bare Nb(110) following fluorine adsorption, 3.3 × 10¹⁴ cm⁻² F added, reaction 1/2 F2(g) → F(surface), 0.92 nm² cell by r2SCAN+rVV10 (remark: this method missed its lab check) -> mean reaction energy (from zero up to this coverage) -5.15 eV, mean reaction energy (from 1.1 per nm² up to this coverage) -5.19 eV
initially bare Ir(100), after adsorbing 10.2 O per nm², reaction H2O(g) → O(surface) + H2(g), 1.18 nm² cell by rev-vdW-DF2//r2SCAN+rVV10 (remark: r2SCAN+rVV10 missed its lab check; a rebuilt layer, which a real surface needn't reach) -> mean reaction energy (from zero up to this coverage) 0.60 eV
initially bare GaAs(110), after adsorbing 3.0 F per nm², reaction HF(g) → F(surface) + 1/2 H2(g), 1.35 nm² cell by HSE06//r2SCAN+rVV10 (remark: r2SCAN+rVV10 missed its lab check on metals; a rebuilt layer, which a real surface needn't reach) -> mean reaction energy (from zero up to this coverage) -0.58 eV
clean (101̄0) surface of GaN following HBr adsorption to a coverage of 1.0 molecules/nm², reaction HBr(g) → HBr(surface, split or whole), 0.99 nm² cell by r2SCAN+rVV10 (remark: not checked against measurements) -> mean reaction energy (from zero up to this coverage) -3.29 eV
initially bare Cu(100), after adsorbing 7.9 F per nm², reaction 1/2 F2(g) → F(surface), 1.01 nm² cell by r2SCAN+rVV10 (remark: this method missed its lab check) -> mean reaction energy (from zero up to this coverage) -3.26 eV, mean reaction energy (from 3.9 per nm² up to this coverage) -3.21 eV
initially bare Pd(111), after adsorbing 30.5 F per nm², reaction F(g) → F(surface), 0.79 nm² cell by r2SCAN+rVV10 (remark: this method missed its lab check; a rebuilt layer, which a real surface needn't reach; its electronic state is in doubt; r2SCAN+rVV10's magnetism here may be an artefact) -> mean reaction energy (from zero up to this coverage) -2.99 eV
bare Ta(110) following chlorine adsorption, 6.5 × 10¹⁴ cm⁻² Cl added, reaction 1/2 Cl2(g) → Cl(surface), 0.92 nm² cell by rev-vdW-DF2//r2SCAN+rVV10 (remark: r2SCAN+rVV10 missed its lab check) -> mean reaction energy (from zero up to this coverage) -3.28 eV, mean reaction energy (from 4.3 per nm² up to this coverage) -3.12 eV
3.7 F/nm² adsorbed on the initially bare 4H-SiC (112̄0) surface, reaction 1/2 F2(g) → F(surface), 1.07 nm² cell by rev-vdW-DF2//r2SCAN+rVV10 (remark: r2SCAN+rVV10 missed its lab check on metals) -> mean reaction energy (from zero up to this coverage) -4.39 eV, mean reaction energy (from 1.9 per nm² up to this coverage) -4.38 eV